At the PBEsol level, HfRhGe [P-62m] (+3% (10-10) biaxial strain) shows a DOS within ~0.2 eV of EF of 0.605 states/eV per atom, a strain energy of 25.04 meV/atom and a mean biaxial stress (tension positive) of 8.203 GPa.
According to HSE06, Sc5AlN6 [C2/m] (+2% (001) biaxial strain) has a theoretical minimum vertical band gap of 1.448 eV.